{"formula": "Sr2MgP2", "sg": "Cmc2_1, No. 36", "xc": "r²SCAN and r²SCAN+rVV10", "index of refraction for a-polarized light": 2.635, "n_b": 2.588, "refractive index for light polarized along the c axis": 2.642}